PBEsol run on Ga12Al9Ge2P19 (P1, triclinic), middle one of the dopant pairs (remark: doubtful) finished: interaction energy of the pair (negative for attraction) = 0.171 eV